crystal, symmetry, theory, Fermi-level density of states [per eV per atom]
ZrPdSb, Pnma, r²SCAN, 0.41
MgGa3, #25, r²SCAN, 0.38
Ti6AlSb, #38, r²SCAN, 0.49
CaMg4Ga2, #65, r²SCAN, 0.36